First-principles data

Calculations on Ni3FeAl4 in No. 123 with HSE yield a formation energy of -0.5 eV per atom. Calculations on Cd4Se3Te in No. 160 with PET-OMat-S (machine-learned potential) yield a formation energy of -0.6 eV per atom. Calculations on MgCdO2 in R-3m with GGA-PBEsol yield a formation energy of -1.9 eV per atom. Calculations on Sr4CuAu in No. 123 with r²SCAN yield a formation energy of -0.2 eV per atom.